In-Ga-Zn oxide (amorphous, 2:3:1 metal atomic ratio), O atom (bonded to 2 In and 2 Ga; 2.71 Å from the defect) at an O vacancy (charge +2; the missing O was bonded to 1 In and 2 Ga; nearest metals In at 2.2 Å, Ga at 2.2 Å, Ga at 2.3 Å, In at 3.4 Å and Zn at 3.4 Å) by LAK on r2SCAN geometries (remark: such values missed their lab check; a learned potential made the glass) => electric quadrupole coupling constant C_Q of the O-17 nucleus 3.81 MHz
In-Ga-Zn oxide (amorphous, 5:1:3 metal atomic ratio), O atom (bonded to 3 In and 1 Zn at 2.00 to 2.19 Å), non-defective cell, melt-quench realization 1 by LAK on r2SCAN geometries (remark: such values missed their lab check; a learned potential made the glass) => electric quadrupole coupling constant C_Q of the O-17 nucleus -0.79 MHz
amorphous InZnO_x (In/Zn = 1/3), O atom (bonded to 1 In and 4 Zn; 2.91 Å from the defect) at an O vacancy holding one H (charge -1; as H on metal; the missing O was bonded to 1 In and 3 Zn; nearest metals Zn at 2.0 Å, Zn at 2.1 Å, Zn at 2.4 Å, In at 2.5 Å and Zn at 3.1 Å) by LAK on r2SCAN geometries (remark: such values missed their lab check; a learned potential made the glass; it may ionize in a larger cell; metals trap two of the electrons, and in HSE06 such forms are almost never as stable as charge +1; includes a lasting rearrangement of the glass) => electric quadrupole coupling constant C_Q of the O-17 nucleus 1.70 MHz
amorphous InGaZnO4 of low density (5.24 g/cm³), O atom (bonded to 1 In and 2 Zn at 1.90 to 2.05 Å), defect-free, quenched sample 7 by r²SCAN (remark: such values missed their lab check; a learned potential made the glass) => electric quadrupole coupling constant C_Q of the O-17 nucleus 5.36 MHz, electric field gradient asymmetry parameter 0.54